r²SCAN run on Mg3Pt2In in P4/mmm finished: E_form = -0.67 eV atom⁻¹
LDA run on tetragonal SrCaF4 in P4/mmm, No. 123 finished: E_form = -4.17 eV atom⁻¹
r²SCAN run on trigonal Zr3Nb2MoN6 in P3m1, No. 156 finished: E_form = -1.36 eV atom⁻¹
r²SCAN run on tetragonal TiIr5P in P4/mmm, No. 123 finished: E_form = -0.64 eV atom⁻¹
TM run on orthorhombic MgMn2O3 in Immm, No. 71 (remark: not the ground state; doubtful: it includes the strain energy of another functional's geometry) finished: E_form = -1.86 eV atom⁻¹
PBEsol run on tetragonal MgLaAgSi2 in I-4m2, No. 119 finished: E_form = -0.52 eV atom⁻¹
BEEF-vdW run on Ti5Pt3 in Cmmm finished: E_form = -0.66 eV atom⁻¹
LDA run on orthorhombic In2Al2NSb3 in Pmm2, No. 25 finished: E_form = -0.08 eV atom⁻¹
SevenNet-0 (machine-learned potential) run on orthorhombic SrCaTi2O6 in Pmc21, No. 26 finished: E_form = -3.18 eV atom⁻¹
MS1 run on NiAs-type IrSn finished: E_form = -0.22 eV atom⁻¹
r²SCAN run on Mo4Pt3Rh in Cmm2 finished: E_form = -0.33 eV atom⁻¹
PBEsol run on trigonal TiPtTe4 in P-3m1, No. 164 (remark: doubtful: it includes the strain energy of another functional's geometry) finished: E_form = -0.50 eV atom⁻¹
AM05 run on tetragonal ScZr3Al2 in P-4m2, No. 115 finished: E_form = -0.20 eV atom⁻¹
LAK run on hexagonal Y2TeS in P63/mmc, No. 194 finished: E_form = -1.80 eV atom⁻¹
r²SCAN run on trigonal BGa2As2Sb in P3m1, No. 156 finished: E_form = -0.16 eV atom⁻¹
HSE06 run on ScRhNiCd in F-43m finished: E_form = -0.57 eV atom⁻¹